TASK on r2SCAN+rVV10 geometries predicts that 2H-WS₂:P (P63/mmc, [P] = 7.7×10²⁰ cm⁻³, 2.08% of S sites) (layered bulk, periodic dopants (q = 0), undoped r2SCAN+rVV10 cell, w/o SOC) (remark: not checked against measurements) has a band velocity relative to the undoped band's (corrected for the array's band folding, at the Fermi surface) of 0.96, a spectral weight kept by the unfolded band (at the Fermi surface) of 84 %, a share of the band on P (at the Fermi surface) of 6.2 % and a share of the band on the replaced atom before doping (at the Fermi surface) of 0.7 %.

HSE06 on r2SCAN geometries predicts that heavily gallium-doped 4H-SiC (P6_3mc) with 1.56% silicon-site substitution (7.6×10²⁰ cm⁻³) (neutral dopant in a periodic supercell, hexagonal site with 4 C neighbors, undoped r2SCAN lattice parameters, 3m site symmetry, without SOC) (remark: not checked against measurements; another form is close in energy, and other methods may prefer it) has a band velocity relative to the undoped band's (corrected for the array's band folding, at the Fermi surface) of 0.97, a spectral weight kept by the unfolded band (at the Fermi surface) of 72 %, a share of the band on Ga (at the Fermi surface) of 4.8 % and a share of the band on the replaced atom before doping (at the Fermi surface) of 0.4 %.